Relaxed structures from a DFT study of an O dangling bond (backed by two Hf) near the interface of amorphous HfO2 on monolayer WSe2

They can include metastable forms and reference structures, such as a clean host or a free molecule. Learned potentials proposed many of the starting structures, and made any amorphous part.

A reaction's end (H10Hf50O104Se32W16), relaxed in r2SCAN+rVV10:
212
Lattice="13.1978 0 0 0 11.4296 0 0 0 20.1295" pbc="T T T"
Se 1.976 0.646 1.646
Se 8.619 0.638 1.602
Se 5.28 0.681 1.638
Se 11.907 0.654 1.62
Se 0.34 3.504 1.609
Se 3.608 3.48 1.637
Se 6.911 3.528 1.598
Se 10.269 3.501 1.576
Se 1.977 6.378 1.621
Se 5.247 6.377 1.59
Se 8.598 6.396 1.565
Se 11.91 6.368 1.595
Se 0.342 9.232 1.617
Se 10.268 9.243 1.601
Se 3.607 9.275 1.635
Se 6.965 9.259 1.595
W 8.604 2.568 3.23
W 6.942 5.438 3.226
W 10.249 5.416 3.233
W 5.284 8.307 3.236
W 1.967 2.549 3.306
W 5.287 2.587 3.294
W 11.887 2.559 3.28
W 0.327 5.413 3.275
W 3.612 5.407 3.268
W 1.987 8.284 3.291
W 8.607 8.294 3.251
W 11.894 8.266 3.274
W 0.337 11.125 3.31
W 3.636 11.148 3.316
W 10.258 11.136 3.285
W 6.962 11.152 3.271
Se 8.606 0.682 4.934
Se 6.986 3.546 4.891
Se 10.225 3.528 4.916
Se 1.965 6.368 4.933
Se 5.284 6.388 4.863
Se 8.595 6.371 4.885
Se 11.871 6.361 4.94
Se 6.946 9.232 4.917
Se 10.245 9.225 4.945
Se 1.981 0.648 4.986
Se 5.329 0.688 4.968
Se 11.886 0.665 4.966
Se 0.314 3.525 4.958
Se 3.613 3.518 4.953
Se 0.333 9.212 4.965
Se 3.655 9.223 4.954
H 5.808 6.681 7.047
H 2.804 5.675 7.218
O 5.442 3.431 7.259
H 8.502 7.02 7.31
H 0.381 0.367 7.543
O 3.538 6.086 7.695
O 0.141 10.868 7.708
O 0.961 2.088 7.759
O 11.002 2.504 7.813
O 6.136 6.315 7.883
O 8.415 7.712 7.982
Hf 5.974 1.723 8.083
O 2.841 9.388 8.176
O 4.037 0.964 8.268
O 7.984 1.358 8.444
O 13.127 5.051 8.47
O 1.064 7.678 8.534
Hf 12.711 3.177 8.61
Hf 5.009 4.707 8.72
O 11.958 8.643 8.895
O 6.045 11.136 8.924
O 10.701 6.392 9.014
Hf 2.411 1.895 9.075
O 3.184 3.8 9.127
Hf 3.011 7.526 9.112
Hf 0.67 9.658 9.106
Hf 9.946 2.017 9.341
Hf 10.03 8.259 9.291
O 5.023 8.524 9.328
Hf 4.089 10.482 9.273
Hf 12.757 6.698 9.546
Hf 6.85 7.476 9.467
O 8.794 3.745 9.589
O 5.827 2.9 9.695
O 9.889 11.21 9.697
O 8.128 9.192 9.833
O 2.11 11.402 9.786
Hf 7.827 11.221 9.861
O 0.859 2.927 10.225
O 6.511 5.473 10.169
O 4.092 6.037 10.211
O 11.768 1.338 10.266
O 11.325 3.647 10.314
Hf 9.943 5.185 10.585
O 1.654 6.249 10.595
O 2.278 9.045 10.607
O 8.81 7.025 10.71
O 13.072 10.582 10.921
Hf 7.322 3.324 11.006
Hf 2.381 4.37 10.991
O 8.399 1.444 11.078
O 3.192 2.107 11.11
O 13.143 8.033 11.178
O 10.507 8.976 11.199
O 4.294 10.767 11.34
Hf 11.176 11.104 11.333
O 11.595 6.074 11.381
O 6.405 7.837 11.565
O 7.077 10.492 11.668
Hf 12.657 2.65 11.8
Hf 1.717 11.008 11.822
Hf 5.248 6.06 11.887
O 8.879 4.336 12.106
Hf 1.74 7.747 12.121
Hf 8.461 8.737 12.052
O 6.3 1.904 12.275
Hf 4.399 1.289 12.414
O 0.898 4.241 12.374
O 3.776 4.675 12.385
O 3.837 7.803 12.435
O 6.356 4.438 12.504
Hf 11.717 7.662 12.642
Hf 5.287 9.363 12.583
O 0.776 1.249 12.653
O 11.272 1.238 12.732
O 9.385 10.664 12.857
Hf 7.652 0.518 13.1
O 1.381 9.504 13.154
O 11.808 3.711 13.335
O 2.965 0.165 13.352
O 9.755 8.043 13.482
O 0.462 7.103 13.594
O 5.619 11.292 13.602
O 7.154 8.926 13.689
O 11.919 9.53 13.655
O 8.564 2.245 13.782
Hf 7.862 4.223 13.92
O 3.709 2.474 13.984
Hf 0.064 5.054 14.126
O 7.99 6.226 14.074
O 11.467 6.199 14.136
O 5.235 6.302 14.05
Hf 10.545 2.406 14.233
Hf 4.282 4.358 14.43
Hf 1.892 1.531 14.462
O 2.677 5.596 14.59
O 4.799 8.994 14.609
O 0.719 3.135 14.833
Hf 10.237 10.045 14.77
Hf 0.348 9.404 15.047
O 6.245 3.885 15.061
O 9.63 4.266 15.107
Hf 9.772 6.5 15.127
Hf 6.648 7.525 15.073
O 7.727 11.319 15.083
O 10.223 0.664 15.289
Hf 3.501 7.287 15.261
O 1.236 11.239 15.439
Hf 5.644 10.722 15.536
O 2.064 8.591 15.78
O 10.166 8.358 15.918
O 11.944 10.322 16.01
O 11.53 2.6 16.077
O 13.181 5.195 16.15
O 7.967 6.823 16.424
O 5.203 7.087 16.4
O 2.311 2.077 16.475
O 4.24 3.986 16.533
O 6.088 1.139 16.597
O 6.682 9.321 16.569
O 8.158 2.867 16.814
O 12.89 8.026 16.824
O 4.031 11.063 16.79
Hf 8.33 0.777 16.88
Hf 0.265 3.226 16.893
O 10.262 5.845 17.045
Hf 11.419 0.583 17.126
Hf 6.22 3.387 17.052
O 2.959 6.582 17.084
O 9.635 10.606 17.138
Hf 10.12 3.741 17.221
Hf 1.957 0.146 17.405
O 0.104 1.191 17.594
Hf 1.693 8.009 17.838
Hf 10.825 8.909 17.776
Hf 12.381 6.127 17.894
O 9.984 1.696 17.966
O 6.469 5.125 18.042
Hf 3.234 3.11 18.086
O 11.921 4.097 18.151
Hf 4.749 6.465 18.226
Hf 8.175 6.438 18.311
O 1.405 9.953 18.32
Hf 5.1 0.491 18.388
O 1.442 3.769 18.37
O 7.324 0.029 18.472
Hf 7.091 9.422 18.523
O 5.255 2.562 18.643
O 8.878 8.374 18.58
O 11.745 10.552 18.695
O 3.136 1.118 18.781
O 9.062 4.616 18.892
O 0.807 6.623 18.883
O 11.277 7.413 18.927
O 6.467 7.487 18.903
O 3.62 8.077 18.931
H 12.682 10.433 18.936
O 3.651 4.958 19.154
H 4.119 8.907 19.164
O 5.279 10.093 19.16
H 2.73 5.272 19.259
H 8.36 2.15 19.417
H 8.564 4.005 19.451
H 7.677 2.407 19.581

A reaction's end (H10Hf50O104Se32W16), relaxed in r2SCAN+rVV10:
212
Lattice="13.1978 0 0 0 11.4296 0 0 0 20.1295" pbc="T T T"
Se 1.982 0.65 1.647
Se 8.625 0.642 1.602
Se 5.286 0.685 1.638
Se 11.913 0.658 1.62
Se 0.346 3.508 1.609
Se 3.614 3.484 1.637
Se 6.917 3.532 1.599
Se 10.274 3.505 1.576
Se 1.983 6.383 1.621
Se 5.253 6.381 1.591
Se 8.604 6.4 1.565
Se 11.916 6.372 1.595
Se 0.348 9.236 1.617
Se 10.274 9.248 1.601
Se 3.613 9.279 1.635
Se 6.97 9.263 1.595
W 8.609 2.572 3.231
W 6.948 5.442 3.227
W 10.255 5.42 3.233
W 5.29 8.311 3.236
W 1.972 2.553 3.307
W 5.293 2.591 3.295
W 11.893 2.564 3.28
W 0.332 5.417 3.275
W 3.618 5.411 3.268
W 1.993 8.289 3.292
W 8.613 8.298 3.251
W 11.9 8.27 3.274
W 0.342 11.129 3.31
W 10.264 11.141 3.285
W 3.642 11.151 3.317
W 6.968 11.156 3.272
Se 8.612 0.686 4.934
Se 6.992 3.55 4.892
Se 10.231 3.532 4.916
Se 1.971 6.372 4.932
Se 5.289 6.392 4.863
Se 8.601 6.375 4.885
Se 11.877 6.365 4.94
Se 6.952 9.236 4.917
Se 10.251 9.229 4.945
Se 1.987 0.653 4.986
Se 5.335 0.692 4.968
Se 11.892 0.67 4.966
Se 0.32 3.529 4.958
Se 3.619 3.522 4.953
Se 0.338 9.216 4.965
Se 3.661 9.227 4.955
H 5.808 6.68 7.047
H 2.805 5.676 7.215
O 5.443 3.432 7.259
H 8.501 7.021 7.31
H 0.379 0.368 7.543
O 3.538 6.086 7.695
O 0.139 10.868 7.708
O 0.96 2.088 7.759
O 11 2.504 7.812
O 6.136 6.314 7.883
O 8.414 7.712 7.981
Hf 5.973 1.723 8.082
O 2.84 9.389 8.175
O 4.036 0.964 8.268
O 7.982 1.358 8.443
O 13.125 5.051 8.47
O 1.063 7.678 8.534
Hf 12.709 3.176 8.61
Hf 5.008 4.707 8.72
O 11.956 8.643 8.895
O 6.044 11.137 8.924
O 10.7 6.392 9.014
Hf 2.41 1.895 9.074
O 3.183 3.8 9.127
Hf 3.01 7.526 9.111
Hf 0.669 9.658 9.106
Hf 9.944 2.017 9.341
Hf 10.028 8.259 9.29
O 5.022 8.524 9.327
Hf 4.087 10.482 9.272
Hf 12.755 6.698 9.546
Hf 6.849 7.476 9.467
O 8.792 3.745 9.589
O 5.825 2.9 9.695
O 9.887 11.21 9.697
O 8.127 9.193 9.833
O 2.108 11.402 9.786
Hf 7.825 11.222 9.861
O 0.858 2.927 10.225
O 6.51 5.473 10.17
O 4.091 6.037 10.211
O 11.767 1.338 10.266
O 11.324 3.647 10.314
Hf 9.942 5.185 10.585
O 1.653 6.249 10.595
O 2.277 9.045 10.607
O 8.808 7.025 10.709
O 13.071 10.582 10.921
Hf 7.32 3.324 11.006
Hf 2.38 4.37 10.991
O 8.397 1.445 11.078
O 3.19 2.107 11.109
O 13.142 8.033 11.178
O 10.506 8.976 11.199
O 4.293 10.767 11.339
Hf 11.175 11.104 11.333
O 11.593 6.075 11.381
O 6.404 7.837 11.565
O 7.075 10.492 11.668
Hf 12.656 2.65 11.8
Hf 1.716 11.008 11.821
Hf 5.247 6.06 11.887
O 8.877 4.337 12.106
Hf 1.738 7.747 12.12
Hf 8.459 8.738 12.052
O 6.298 1.904 12.275
Hf 4.397 1.289 12.414
O 0.896 4.241 12.374
O 3.775 4.676 12.384
O 3.835 7.803 12.435
O 6.354 4.438 12.504
Hf 11.716 7.662 12.641
Hf 5.285 9.363 12.583
O 0.774 1.249 12.653
O 11.27 1.239 12.732
O 9.384 10.664 12.856
Hf 7.651 0.519 13.099
O 1.38 9.505 13.154
O 11.806 3.712 13.335
O 2.964 0.166 13.352
O 9.754 8.043 13.482
O 0.461 7.103 13.594
O 5.617 11.292 13.601
O 7.152 8.926 13.689
O 11.918 9.53 13.655
O 8.563 2.246 13.782
Hf 7.861 4.223 13.92
O 3.708 2.474 13.983
Hf 0.062 5.054 14.126
O 7.989 6.226 14.074
O 11.466 6.2 14.136
O 5.233 6.303 14.05
Hf 10.544 2.407 14.233
Hf 4.281 4.359 14.429
Hf 1.891 1.532 14.462
O 2.676 5.596 14.591
O 4.798 8.995 14.61
O 0.717 3.136 14.833
Hf 10.236 10.045 14.77
Hf 0.347 9.405 15.046
O 6.244 3.886 15.061
O 9.629 4.266 15.107
Hf 9.771 6.501 15.127
Hf 6.646 7.525 15.073
O 7.726 11.32 15.083
O 10.222 0.665 15.289
Hf 3.5 7.287 15.261
O 1.234 11.24 15.439
Hf 5.643 10.723 15.536
O 2.063 8.592 15.78
O 10.165 8.359 15.918
O 11.943 10.323 16.009
O 11.529 2.601 16.077
O 13.179 5.196 16.15
O 7.966 6.824 16.424
O 5.202 7.087 16.4
O 2.309 2.077 16.474
O 4.239 3.987 16.532
O 6.087 1.139 16.597
O 6.681 9.322 16.569
O 8.157 2.868 16.814
O 12.888 8.027 16.825
O 4.029 11.064 16.79
Hf 8.329 0.778 16.88
Hf 0.264 3.227 16.893
O 10.261 5.846 17.045
Hf 11.418 0.583 17.126
Hf 6.219 3.388 17.052
O 2.958 6.582 17.084
O 9.634 10.607 17.138
Hf 10.119 3.742 17.221
Hf 1.956 0.147 17.405
O 0.103 1.192 17.594
Hf 1.692 8.009 17.838
Hf 10.824 8.909 17.775
Hf 12.38 6.127 17.894
O 9.983 1.696 17.966
O 6.468 5.126 18.042
Hf 3.233 3.111 18.086
O 11.92 4.097 18.151
Hf 4.748 6.466 18.226
Hf 8.175 6.439 18.311
O 1.404 9.954 18.32
Hf 5.099 0.492 18.388
O 1.441 3.77 18.369
O 7.323 0.03 18.472
Hf 7.09 9.423 18.523
O 5.254 2.563 18.643
O 8.877 8.375 18.58
O 11.744 10.553 18.695
O 3.135 1.119 18.781
O 9.062 4.617 18.892
O 0.806 6.624 18.883
O 11.276 7.413 18.927
O 6.467 7.488 18.903
O 3.619 8.078 18.931
H 12.682 10.433 18.935
O 3.651 4.959 19.153
H 4.118 8.908 19.164
O 5.278 10.094 19.16
H 2.729 5.273 19.259
H 8.357 2.151 19.416
H 8.563 4.007 19.453
H 7.674 2.41 19.579

A reaction's end (H10Hf50O104Se32W16), relaxed in r2SCAN+rVV10:
212
Lattice="13.1978 0 0 0 11.4296 0 0 0 20.1295" pbc="T T T"
Se 1.989 0.664 1.647
Se 5.293 0.699 1.638
Se 8.633 0.656 1.602
Se 11.92 0.672 1.62
Se 0.353 3.522 1.609
Se 3.621 3.497 1.638
Se 6.924 3.546 1.599
Se 10.281 3.519 1.576
Se 1.989 6.396 1.621
Se 5.259 6.394 1.591
Se 8.61 6.413 1.565
Se 11.923 6.385 1.595
Se 0.355 9.25 1.617
Se 3.62 9.292 1.634
Se 6.977 9.276 1.594
Se 10.28 9.261 1.601
W 8.616 2.586 3.231
W 10.262 5.434 3.233
W 6.954 5.455 3.227
W 5.297 8.324 3.236
W 8.62 8.312 3.25
W 1.979 2.566 3.307
W 5.3 2.605 3.295
W 11.9 2.577 3.28
W 0.339 5.431 3.275
W 3.624 5.424 3.268
W 2 8.302 3.291
W 11.906 8.284 3.273
W 0.349 11.143 3.31
W 3.649 11.165 3.316
W 6.975 11.169 3.271
W 10.271 11.154 3.284
Se 8.619 0.7 4.934
Se 10.238 3.546 4.916
Se 6.998 3.564 4.893
Se 1.978 6.386 4.933
Se 5.296 6.406 4.863
Se 8.608 6.389 4.884
Se 11.884 6.379 4.94
Se 6.959 9.25 4.916
Se 10.257 9.242 4.945
Se 1.994 0.666 4.986
Se 5.342 0.704 4.968
Se 11.899 0.683 4.966
Se 0.327 3.542 4.958
Se 3.626 3.535 4.953
Se 0.345 9.229 4.964
Se 3.668 9.241 4.954
H 5.807 6.674 7.048
H 2.805 5.672 7.214
O 5.443 3.427 7.259
H 8.498 7.017 7.31
H 0.377 0.363 7.543
O 3.537 6.081 7.695
O 0.136 10.864 7.709
O 0.957 2.084 7.759
O 10.997 2.5 7.813
O 6.135 6.309 7.884
O 8.411 7.709 7.982
Hf 5.97 1.718 8.082
O 2.837 9.383 8.175
O 4.033 0.959 8.268
O 7.979 1.353 8.444
O 13.122 5.046 8.47
O 1.06 7.673 8.534
Hf 12.706 3.172 8.61
Hf 5.006 4.702 8.721
O 11.953 8.639 8.895
O 6.041 11.131 8.924
O 10.697 6.388 9.014
Hf 2.407 1.89 9.074
O 3.181 3.795 9.127
Hf 3.007 7.521 9.111
Hf 0.666 9.653 9.106
Hf 9.941 2.013 9.341
Hf 10.025 8.255 9.291
O 5.019 8.519 9.328
Hf 4.084 10.477 9.272
Hf 12.753 6.693 9.546
Hf 6.846 7.471 9.467
O 8.789 3.741 9.59
O 5.822 2.894 9.695
O 9.884 11.205 9.698
O 8.124 9.188 9.834
O 2.105 11.397 9.786
Hf 7.822 11.217 9.862
O 0.855 2.922 10.225
O 6.507 5.468 10.171
O 4.088 6.032 10.211
O 11.764 1.334 10.266
O 11.32 3.642 10.315
Hf 9.939 5.18 10.585
O 1.65 6.244 10.595
O 2.274 9.04 10.607
O 8.805 7.02 10.71
O 13.068 10.577 10.921
Hf 7.316 3.32 11.006
Hf 2.377 4.365 10.991
O 8.394 1.44 11.078
O 3.187 2.102 11.109
O 13.139 8.029 11.178
O 10.503 8.971 11.199
O 4.29 10.762 11.34
Hf 11.172 11.1 11.333
O 11.59 6.07 11.381
O 6.401 7.832 11.566
O 7.072 10.488 11.668
Hf 12.653 2.645 11.8
Hf 1.713 11.004 11.821
Hf 5.243 6.056 11.887
O 8.874 4.332 12.106
Hf 1.736 7.742 12.121
Hf 8.456 8.733 12.053
O 6.295 1.9 12.275
Hf 4.394 1.284 12.414
O 0.893 4.236 12.374
O 3.771 4.671 12.384
O 3.832 7.798 12.435
O 6.351 4.433 12.505
Hf 11.713 7.657 12.642
Hf 5.283 9.359 12.583
O 0.772 1.244 12.653
O 11.268 1.234 12.732
O 9.381 10.659 12.857
Hf 7.648 0.514 13.1
O 1.377 9.5 13.154
O 11.804 3.707 13.335
O 2.961 0.161 13.352
O 9.751 8.038 13.482
O 0.458 7.098 13.594
O 5.614 11.288 13.602
O 7.149 8.922 13.689
O 11.915 9.526 13.656
O 8.56 2.241 13.782
Hf 7.858 4.218 13.921
O 3.705 2.47 13.983
Hf 0.059 5.049 14.126
O 7.986 6.222 14.075
O 11.463 6.195 14.136
O 5.23 6.298 14.051
Hf 10.541 2.402 14.233
Hf 4.278 4.354 14.429
Hf 1.888 1.527 14.462
O 2.674 5.592 14.591
O 4.795 8.99 14.61
O 0.714 3.131 14.833
Hf 10.233 10.041 14.771
Hf 0.344 9.401 15.047
O 6.241 3.882 15.062
O 9.627 4.262 15.107
Hf 9.768 6.497 15.127
Hf 6.644 7.521 15.074
O 7.723 11.315 15.083
O 10.219 0.661 15.289
Hf 3.497 7.283 15.261
O 1.231 11.236 15.439
Hf 5.64 10.718 15.537
O 2.06 8.587 15.78
O 10.162 8.355 15.918
O 11.94 10.319 16.01
O 11.526 2.597 16.078
O 13.177 5.192 16.15
O 7.963 6.82 16.424
O 5.199 7.084 16.401
O 2.306 2.073 16.474
O 4.237 3.983 16.532
O 6.084 1.136 16.597
O 6.678 9.318 16.569
O 8.155 2.865 16.814
O 12.886 8.023 16.825
O 4.027 11.06 16.79
Hf 8.326 0.774 16.88
Hf 0.261 3.223 16.893
O 10.259 5.841 17.045
Hf 11.415 0.579 17.126
Hf 6.216 3.385 17.053
O 2.956 6.579 17.085
O 9.631 10.603 17.139
Hf 10.116 3.738 17.221
Hf 1.954 0.143 17.405
O 0.1 1.187 17.594
Hf 1.689 8.006 17.839
Hf 10.822 8.905 17.775
Hf 12.377 6.123 17.894
O 9.979 1.692 17.967
O 6.465 5.123 18.042
Hf 3.23 3.107 18.085
O 11.917 4.093 18.151
Hf 4.746 6.464 18.227
Hf 8.172 6.437 18.311
O 1.401 9.95 18.32
Hf 5.096 0.489 18.388
O 1.438 3.766 18.369
O 7.321 0.027 18.473
Hf 7.089 9.421 18.524
O 5.251 2.56 18.643
O 8.875 8.372 18.58
O 11.741 10.549 18.696
O 3.133 1.116 18.781
O 9.058 4.613 18.893
O 0.803 6.62 18.884
O 11.273 7.409 18.926
O 6.465 7.485 18.904
O 3.616 8.075 18.933
H 12.679 10.429 18.936
O 3.648 4.956 19.153
H 4.114 8.905 19.165
O 5.276 10.091 19.16
H 2.726 5.27 19.258
H 8.347 2.15 19.414
H 8.558 4.004 19.451
H 7.664 2.409 19.577

A reaction's end (H10Hf50O104Se32W16), relaxed in HSE06+D3(BJ):
212
Lattice="13.1978 0 0 0 11.4296 0 0 0 20.1295" pbc="T T T"
Se 8.641 0.672 1.611
Se 11.928 0.687 1.625
Se 0.363 3.538 1.616
Se 3.633 3.517 1.648
Se 10.29 3.536 1.588
Se 6.933 3.562 1.611
Se 1.999 6.412 1.63
Se 5.269 6.409 1.607
Se 8.618 6.426 1.582
Se 11.93 6.402 1.603
Se 0.367 9.265 1.627
Se 3.629 9.307 1.645
Se 6.985 9.291 1.609
Se 10.288 9.277 1.612
Se 2 0.68 1.653
Se 5.3 0.715 1.651
W 8.623 2.602 3.228
W 10.271 5.45 3.231
W 6.963 5.47 3.228
W 5.305 8.34 3.235
W 8.627 8.326 3.248
W 1.991 2.583 3.298
W 5.309 2.622 3.29
W 11.91 2.593 3.273
W 0.348 5.447 3.269
W 3.634 5.441 3.267
W 2.01 8.317 3.287
W 11.916 8.3 3.267
W 0.359 11.16 3.301
W 3.657 11.18 3.311
W 6.984 11.185 3.266
W 10.279 11.171 3.278
Se 5.349 0.719 4.944
Se 8.628 0.716 4.914
Se 11.908 0.699 4.943
Se 0.339 3.557 4.935
Se 3.635 3.551 4.933
Se 7.005 3.578 4.88
Se 10.248 3.561 4.898
Se 1.986 6.401 4.914
Se 5.306 6.424 4.851
Se 8.619 6.404 4.87
Se 11.894 6.395 4.92
Se 0.354 9.246 4.942
Se 3.675 9.258 4.937
Se 6.968 9.267 4.899
Se 10.268 9.259 4.924
Se 2.002 0.684 4.963
H 5.823 6.641 7.045
H 2.831 5.705 7.159
O 5.433 3.421 7.261
H 8.49 7.027 7.307
H 0.373 0.349 7.548
O 3.539 6.084 7.689
O 0.142 10.852 7.708
O 0.953 2.082 7.766
O 10.99 2.494 7.816
O 6.141 6.292 7.887
O 8.403 7.709 7.982
Hf 5.959 1.716 8.081
O 2.823 9.381 8.187
O 4.025 0.955 8.276
O 7.967 1.341 8.438
O 13.102 5.041 8.467
O 1.054 7.664 8.544
Hf 12.697 3.17 8.605
Hf 4.996 4.697 8.723
O 11.944 8.618 8.898
O 6.032 11.135 8.921
O 10.683 6.377 9.012
Hf 2.4 1.887 9.08
O 3.17 3.795 9.141
Hf 3.006 7.517 9.103
Hf 0.66 9.638 9.104
Hf 9.925 2.007 9.333
Hf 10.013 8.239 9.296
O 5.014 8.522 9.309
Hf 4.08 10.473 9.274
Hf 12.742 6.684 9.546
Hf 6.834 7.469 9.468
O 8.777 3.727 9.597
O 5.821 2.896 9.689
O 9.867 11.205 9.698
O 8.117 9.182 9.834
O 2.108 11.395 9.809
Hf 7.81 11.212 9.858
O 0.838 2.908 10.222
O 6.497 5.462 10.182
O 4.103 6.057 10.196
O 11.736 1.327 10.275
O 11.309 3.634 10.309
Hf 9.929 5.17 10.575
O 1.655 6.224 10.603
O 2.263 9.032 10.614
O 8.802 7.021 10.705
O 13.046 10.567 10.913
Hf 7.302 3.313 11.014
Hf 2.361 4.337 11.007
O 8.376 1.432 11.071
O 3.185 2.122 11.112
O 13.136 8.01 11.179
O 10.494 8.97 11.202
O 4.314 10.752 11.334
Hf 11.151 11.096 11.328
O 11.571 6.069 11.37
O 6.394 7.833 11.558
O 7.086 10.479 11.676
Hf 12.635 2.618 11.798
Hf 1.677 10.973 11.829
Hf 5.237 6.058 11.888
O 8.845 4.343 12.094
Hf 1.735 7.719 12.116
Hf 8.459 8.733 12.056
O 6.285 1.885 12.273
Hf 4.384 1.265 12.402
O 0.875 4.197 12.379
O 3.762 4.689 12.38
O 3.832 7.797 12.45
O 6.327 4.42 12.523
Hf 11.716 7.641 12.642
Hf 5.288 9.352 12.592
O 0.754 1.222 12.654
O 11.263 1.212 12.74
O 9.382 10.651 12.869
Hf 7.64 0.51 13.101
O 1.366 9.468 13.163
O 2.942 0.157 13.327
O 11.773 3.684 13.318
O 9.755 8.047 13.496
O 0.459 7.021 13.552
O 5.604 11.278 13.602
O 7.151 8.911 13.683
O 11.935 9.485 13.681
O 8.561 2.242 13.764
Hf 7.863 4.222 13.917
O 3.7 2.461 13.968
Hf 0.016 5.014 14.111
O 7.994 6.218 14.095
O 11.445 6.183 14.127
O 5.252 6.303 14.051
Hf 10.53 2.381 14.24
Hf 4.314 4.339 14.413
Hf 1.884 1.528 14.451
O 2.737 5.572 14.62
O 4.817 8.984 14.621
O 0.683 3.103 14.83
Hf 10.262 10.019 14.767
O 6.265 3.876 15.074
O 9.62 4.247 15.11
Hf 9.767 6.493 15.14
Hf 6.649 7.526 15.081
Hf 0.36 9.401 15.071
O 7.694 11.337 15.086
O 10.207 0.643 15.294
Hf 3.522 7.271 15.266
O 1.25 11.234 15.44
Hf 5.639 10.725 15.545
O 2.075 8.572 15.773
O 10.187 8.347 15.932
O 11.946 10.326 16.008
O 11.51 2.583 16.085
O 13.162 5.173 16.131
O 7.976 6.849 16.433
O 5.216 7.076 16.41
O 2.3 2.071 16.464
O 4.258 3.952 16.52
O 6.09 1.135 16.621
O 6.671 9.336 16.587
O 8.157 2.852 16.831
O 12.922 8.015 16.807
O 4.036 11.072 16.802
Hf 8.321 0.767 16.89
Hf 0.251 3.215 16.892
O 10.248 5.824 17.044
Hf 11.407 0.57 17.132
Hf 6.223 3.384 17.063
O 2.978 6.593 17.098
O 9.628 10.601 17.149
Hf 10.114 3.727 17.234
Hf 1.956 0.154 17.404
O 0.094 1.185 17.587
Hf 1.697 8.007 17.835
Hf 10.784 8.908 17.799
Hf 12.386 6.13 17.872
O 9.976 1.683 17.973
O 6.47 5.131 18.04
Hf 3.234 3.109 18.071
O 11.92 4.098 18.142
Hf 4.75 6.472 18.238
O 1.444 3.764 18.35
Hf 8.166 6.436 18.315
O 1.4 9.953 18.299
Hf 5.101 0.495 18.4
O 7.323 0.022 18.488
Hf 7.072 9.423 18.543
O 5.25 2.562 18.646
O 8.864 8.377 18.605
O 11.749 10.537 18.695
O 3.136 1.127 18.775
O 9.051 4.616 18.902
O 0.799 6.626 18.87
O 11.269 7.398 18.906
O 6.469 7.482 18.92
H 12.691 10.406 18.895
O 3.62 8.078 18.951
O 3.655 4.951 19.148
H 2.737 5.26 19.25
H 4.114 8.903 19.181
O 5.276 10.1 19.178
H 8.363 2.15 19.443
H 8.562 4.008 19.464
H 7.689 2.416 19.626
